The reaction O-H* + Ru(tmm)(CO)3 → O-Ru(CO)3(tmm·H)* (Ru(tmm)(CO)3 = tricarbonyl(trimethylenemethane)ruthenium) at a full inhibitor layer of tris(dimethylamino)(methyl)silane (bound by SiMe(NMe2)3 + H* → SiC5H15N2* + C2H7N; 1.4 per nm²), less one molecule per cell, on a-SiO2 slab with 4.1 surface OH per nm² (1.45 nm² cell, gas at 10 Pa) was studied in transition-state theory on r2SCAN+rVV10 (remark: not checked against measurements; one patch of a glass that a learned potential made; the slab has a lower form; with estimated vibrations), where its Arrhenius activation energy referenced to the adsorbed state at 250 °C equals 1.00 eV, its log10 of the prefactor of the reaction from the adsorbed state in s⁻¹ at 250 °C equals 12.3, its log10 of the first-order rate constant for reaction of the adsorbed species, in s⁻¹, at 250 °C equals 2.7, its log10 of the reverse rate constant in s⁻¹ at 250 °C equals -0.7 and its log10 of the gross forward rate per site in s⁻¹ at 250 °C, not corrected for the reverse reaction equals -4.0.